amorphous SiO2 with 4.1 OH per nm², carrying the product of O-H* + Ru(dmpd)2 → O-Ru(dmpd)* + Hdmpd, reaction Ru(dmpd)* + H2 → RuH* + Hdmpd, 1.45 nm² cell, gas at 10 Pa | transition-state theory on r²SCAN+rVV10 (remark: not checked against measurements; one patch of a glass that a learned potential made; the precursor's own reaction is doubtful; the slab has a lower form) | k$_B$ T² d ln k$_{des}$/dT for the gaseous product at 250 °C: 2.79 eV | log10 of the attempt frequency for desorption of the volatile product in s⁻¹ at 250 °C: 20.7 | decadic logarithm of the rate constant for release of the gaseous product from the surface in s⁻¹ at 250 °C: -6.2